crystal; space group; theory; directional harmonic mean hole mass ⟨1/mh*⟩⁻¹ [mₑ]
RbClF6; #166; TM; 3.980